Simulation summary

Task: estimate the r²SCAN result for tungsten substituted for silicon at the (110) twin boundary in MnP-structured NiSi (energetically preferred site, 0.68 nm² of boundary area per solute atom).
Answer: nearest Si neighbor distance of the W solute 2.41 Å, nearest Ni neighbor distance of the W solute 2.45 Å, Bader charge of the W solute 0.64 e and V_Voronoi of the W solute 12.9 Å³